According to r2SCAN, Fe$_2$CoAl (Pmmm, #47) has a stiffness coefficient c$_{44}$ of 19.3 GPa, a stiffness coefficient c$_{55}$ of 131 GPa and a stiffness coefficient c$_{66}$ of 158 GPa.
According to r2SCAN+rVV10 shifted to the HSE06 gap, barium tellurite (P2$_1$/c, #14) has a n$_∞$ of 1.97, a high-frequency dielectric constant ε$_∞$ of 3.87, an index of refraction at 589 nm of 2.01, a long-wavelength birefringence of 0.078, a birefringence Δn at 589 nm of 0.088 and an Abbe's number of 30.
At the r2SCAN+U level, CuMg$_2$O$_3$ (Immm, #71) shows a magnitude of the Mg quadrupole coupling constant of 7.08 MHz and a frequency of the uppermost Mg NQR line of 2.11 MHz.
According to r2SCAN, copper iodate (P2$_1$, #4) has a largest sphere-integrated spin magnetic moment of 0.69 Bohr magnetons and a stabilization energy of the best altermagnetic state over the best competing magnetic state of -1.7 meV per magnetic atom.
At the r2SCAN level, FePtCu (Imm2, #44) shows a stiffness coefficient c$_{11}$ of 327 GPa, a stiffness coefficient c$_{12}$ of 158 GPa, a stiffness coefficient c$_{13}$ of 106 GPa, a stiffness coefficient c$_{22}$ of 247 GPa, a stiffness coefficient c$_{23}$ of 177 GPa and a stiffness coefficient c$_{33}$ of 333 GPa.
At the r2SCAN level, Sc$_2$RuZn$_3$ (R$\bar{3}$m, #166) shows a Sc 3d orbital occupancy per atom of 2.0, an E$_F$-referenced center of mass of the occupied Sc 3d partial DOS of -1.79 eV, a Ru 4d orbital occupancy per atom of 7.8, an E$_F$-referenced center of mass of the occupied Ru 4d partial DOS of -2.17 eV, a Zn 3d orbital occupancy per atom of 9.9 and an E$_F$-referenced center of mass of the occupied Zn 3d partial DOS of -7.45 eV.
At the r2SCAN level, YIr2 (P63/mmc) shows an Y 4d orbital occupancy per atom of 2.1, an E$_F$-referenced center of mass of the occupied Y 4d partial DOS of -3.03 eV, an Ir 5d orbital occupancy per atom of 7.9 and an E$_F$-referenced center of mass of the occupied Ir 5d partial DOS of -3.27 eV.
According to r2SCAN+rVV10, Ca5Se4S (Immm) has a bulk modulus K of 56 GPa.
According to r2SCAN shifted to the HSE06 gap, RbNaY$_2$F$_8$ (Pmmm, #47) has a refractive index n along [100] at λ = 589 nm of 1.48, a refractive index along the b axis at 589 nm of 1.47 and a refractive index n$_c$ at 589 nm of 1.48.
According to r2SCAN, La$_6$Ag$_3$Zn (P2$_1$/m, #11) has a distance between the nearest lanthanum and silver atoms of 3.00 angstrom and a distance between the nearest lanthanum and zinc atoms of 3.03 angstrom.
At the r2SCAN level, Zr$_2$TaZn (Pmmm, #47) shows an electronic density of states N(E$_F$) with SO coupling of 0.85 per eV per atom and a cohesive energy with SOC of 5.12 eV atom⁻¹.
At the r2SCAN+U+rVV10 level, PbInVCl$_6$ (P312, #149) shows a m$_e$* of 6.70 m₀.
At the HSE06 level, Na$_2$BaUF$_8$ (P1, #1) shows a max. abs. magnetic moment per U atom (within atomic spheres) of 1.70 Bohr magnetons.
According to r2SCAN+rVV10, Eu₃US₆ (R-3) has a Bader volume averaged over Eu sites of 19.8 Å3, a Bader volume averaged over U sites of 18.3 Å3 and a Bader volume averaged over S sites of 32.8 Å3.
At the r2SCAN level, Mg2HfZn6 (Immm) shows an ε″ (interband, 3 eV) of 15 and an ε″ (interband, 5 eV) of 4.8.
According to r2SCAN+rVV10 shifted to the HSE06 gap, Sr$_6$Sn$_2$NF (Fm$\bar{3}$m, #225) has a n$_∞$ of 4.05, a high-frequency dielectric constant ε$_∞$ of 16.4, an index of refraction at 589 nm of 3.31, a direct-transition absorption onset at α = 1 × 10⁴ cm⁻¹ of 0.32 eV, a calculated onset–gap separation (E$_{onset}$ − E$_{gap}$) of 0.00 eV and a direct-transition absorption onset at α = 10 × 10⁴ cm⁻¹ of 1.10 eV.
According to r2SCAN, Ta$_3$Nb$_2$Ru (Imma, #74) has a CIELAB lightness of 81, a CIELAB a* of -1, a CIELAB yellow-blue coordinate b* of 2 and a metric chroma C*$_{ab}$ of 2.
At the r2SCAN level, Y$_6$Ag$_5$Sn (Immm, #71) shows an average Bader charge of Y of 1.59 e, an average Bader charge of Ag of -1.55 e and an average Bader charge of Sn of -1.79 e.
At the r2SCAN level, Ca$_2$MgPt$_4$Sn$_3$ (P$\bar{4}$m2, #115) shows a PDOS(E$_F$) of calcium 3d orbitals per eV per atom of Ca of 0.39, a PDOS(E$_F$) of platinum 5d orbitals per eV per atom of Pt of 0.35, a PDOS(E$_F$) of tin 5s orbitals per eV per atom of Sn of 0.051 and a PDOS(E$_F$) of tin 5p orbitals per eV per atom of Sn of 0.60.
At the r2SCAN level, CaRuAl$_{11}$ (C2/m, #12) shows a plasma frequency of 4.93 eV, a root-mean-square Fermi velocity of 6.37 ×10⁵ m/s, a ρ$_{0λ}$ product of 14.2 ×10⁻¹⁶ Ω m², a plasma frequency along the direction where it is lowest of 4.04 eV, a largest intraband plasma frequency of 5.66 eV and a figure of merit ρλ along the optimal transport axis of 10.9 ×10⁻¹⁶ Ω m².
According to r2SCAN, Ni6AlGe (P4/mmm) has a calculated band-gap energy of 0.00 eV.
According to r2SCAN, Ce$_2$Re$_3$Si$_5$ (P4/mnc, #128) has a Si 3p orbital occupancy per atom of 2.6 and an E$_F$-referenced center of mass of the occupied Si 3p partial DOS of -3.82 eV.
According to r2SCAN, HfCoIrIn (F$\bar{4}$3m, #216) has a shear modulus G of 79.8 GPa, an elastic modulus of 209 GPa, a Poisson coefficient of 0.31, a crystal density of 13.9 g cm⁻³, an inverse volume compressibility of 182 GPa and an A$_U$ of 0.59.
According to r2SCAN+rVV10 shifted to the HSE06 gap, KTlSe (P21/m) has a calculated onset–gap separation (E$_{onset}$ − E$_{gap}$) of 0.24 eV, a direct-transition absorption onset at α = 10 × 10⁴ cm⁻¹ of 2.82 eV, a direct absorption coefficient at 589 nm of 0.00 per μm and an ideal solar cell efficiency for a 0.5 μm thick absorber with direct absorption only of 15.5 %.
At the HSE06 level, Li6CaAmO6 (P-31c) shows a calculated band-gap energy of 2.42 eV.
At the r2SCAN+rVV10 level, Cu2GeTe3 (P1) shows a PDOS(E$_F$) of copper 3d orbitals per eV per atom of Cu of 0.10, a PDOS(E$_F$) of germanium 4s orbitals per eV per atom of Ge of 0.11, a PDOS(E$_F$) of germanium 4p orbitals per eV per atom of Ge of 0.036, a PDOS(E$_F$) of tellurium 5s orbitals per eV per atom of Te of 0.007 and a PDOS(E$_F$) of tellurium 5p orbitals per eV per atom of Te of 0.23.
At the r2SCAN+rVV10 level, C$_{10}$H$_4$Fe$_2$O$_7$S (P$\bar{1}$, #2) shows a distance between the nearest hydrogen and carbon atoms of 1.09 angstrom, a distance between the nearest carbon and oxygen atoms of 1.14 angstrom, a NN C–C separation of 1.41 angstrom, a distance between the nearest iron and carbon atoms of 1.75 angstrom and a distance between the nearest carbon and sulfur atoms of 1.83 angstrom.
At the r2SCAN level, K2TaPN4 (I-4) shows a Bader volume averaged over K sites of 19.5 Å3, a Bader volume averaged over Ta sites of 12.1 Å3, a Bader volume averaged over P sites of 3.5 Å3 and a Bader volume averaged over N sites of 18.1 Å3.
At the r2SCAN level, YPt$_4$In (F$\bar{4}$3m, #216) shows a Bader volume averaged over Y sites of 14.2 Å3, a Bader volume averaged over Pt sites of 19.3 Å3 and a Bader volume averaged over In sites of 18.0 Å3.
At the HSE06 level, C$_{18}$H$_{36}$F$_6$N$_4$NiO$_6$S$_4$ (P$\bar{1}$, #2) shows a calculated band-gap energy of 4.03 eV.
At the r2SCAN level, TiNi2Pd (P4/mmm) shows a PDOS(E$_F$) of titanium 3d orbitals per eV per atom of Ti of 0.49, a PDOS(E$_F$) of nickel 3d orbitals per eV per atom of Ni of 0.099 and a PDOS(E$_F$) of palladium 4d orbitals per eV per atom of Pd of 0.042.
According to r2SCAN, Na$_2$Cu$_4$S$_3$ (C2/m, #12) has a bulk modulus K of 56 GPa.